Calculated properties

the Bi8Te3 (10-11) surface (space group R-3m, No. 166) (terminated by half a layer of Te, with Bi, Bi, Te, Bi, Bi and Bi beneath) was studied in r2SCAN+rVV10, where its workfunction equals 4.29 eV.
Within HSE06 hybrid DFT, interstitial La in LaV2O6(IO3) (space group Pbcm) is found to have an ε(3+/2+) − Ev of 2.45 eV and an Ec − ε(3+/2+) of 1.50 eV.
A random solid solution of Mg0.75Zn0.25SiP2 (space group I-42d, No. 122) was studied in HSE06 hybrid DFT, where its calculated energy gap including spin-orbit interaction equals 2.01 eV and its calculated bandgap bowing coefficient b equals -0.08 eV.
Within r2SCAN with HSE06 band edges, Fe on Ti's site in anatase TiO2 (space group I41/amd) (remark: further charges may be stable) is found to have a ZPL position for electron capture by a center of charge 0 of 2.10 eV, a lattice relaxation energy for electron capture by the 0 charge state of 1.07 eV, an average vibrational quantum for electron capture by a centre of charge 0 of 74 meV, a Huang–Rhys factor (lower bound) for electron capture in the 0 charge state of 14.5, a classical energy barrier to non-radiative electron capture by the defect in charge state 0 of 0.24 eV and a free-to-bound emission peak (radiative electron capture, initial q = 0) of 1.02 eV.
the ordered Mg0.5Hg0.25Zn0.25Se (110) surface (space group I-42m, No. 121) (HgZnSe2-terminated, with Se beneath, from the bulk band edges) was studied in HSE06 hybrid DFT, where its VBM depth below vacuum equals 6.68 eV.
the GaCr3HfSe8 (01-12) surface (space group R3m, No. 160) (terminated by 3 Se, with Cr2Se beneath, from the bulk band edges) was studied in r2SCAN meta-GGA, where its electron affinity equals 5.21 eV.
Within r2SCAN with HSE06 band edges, Sn on the N site in tin(II) oxide carbodiimide (space group Pccn, No. 56) (μi fixed by the host's decomposition phases) is found to have an energy of defect formation with the Fermi level at the gap centre of 3.68 eV.
An O vacancy in Al17O21N3 (space group P1, No. 1) (site 1a: 0.84 0.58 0.82) was studied in r2SCAN with HSE06 band edges (remark: further charges may be stable), where its N_unpaired (q = +2) equals 0.00, its N_unpaired (q = +1) equals 1 and its N_unpaired (q = 0) equals 0.00.
The complex formed by a Na-for-Zn substitution and an O vacancy in B4 zinc monoxide was studied in HSE06 hybrid DFT (remark: shallow levels aren't counted), where its highest thermodynamically stable charge state equals 1 e and its min. stable charge state equals -1 e.
Within r2SCAN+rVV10 with HSE06 band edges, Mg on Sc's site in BiScTe3 (space group R3m) is found to have an ε(0/1−) − Ev of 0.01 eV and an Ec − ε(0/1−) of 1.28 eV.
Within r2SCAN meta-GGA, the W2FeB2 (110) surface (space group P4/mbm, No. 127) (terminated by half a layer of B, with W beneath) is found to have a workfunction of 4.66 eV.
Within r2SCAN meta-GGA, the MnCo2 (021) surface (space group Cmcm, No. 63) (Mn-terminated, with Co beneath) is found to have a surface energy per unit area of 2.50 J/m2.
Within HSE06 hybrid DFT, the complex formed by a C-for-Al substitution and a C-for-O substitution in alpha-aluminum(III) oxide (space group R-3c, No. 167) (remark: the host may rearrange around C_Al–C_O(+4); a level of C_Al–C_O may be missing) is found to have an ε(4+/3+) − Ev of 1.47 eV and an Ec − ε(4+/3+) of 6.64 eV.
Within r2SCAN meta-GGA, the Mg3Ta2O8 (110) surface (space group C2/c, No. 15) (terminated by 2 O, with Mg beneath, from the bulk band edges) is found to have an electron affinity of 2.39 eV.
Within DD-RSH-CAM, Cl vacancy in Ca(OH)Cl (space group P63mc) (remark: further charges may be stable) is found to have an ε(1+/0) − Ev of 6.69 eV, an Ec − ε(1+/0) of 2.25 eV, an ε(0/1−) − Ev of 7.66 eV and an Ec − ε(0/1−) of 1.27 eV.
Within r2SCAN+rVV10, the (101) surface of TlCdBr3 (space group Pnma) (ending in Br over Tl) is found to have a surface relaxation Δz of the outer Br atoms (relative to the slab center, outward positive) of -0.05 Å.